Computed values

* TaNb (Cmmm), (111) surface: r²SCAN work function 4.70 eV
* rhombohedral In6TeO12 (R-3, rhombohedral): r²SCAN density 7.16 g/cm³, energy above competing phases 4 meV/atom, cohesive energy 4.39 eV/atom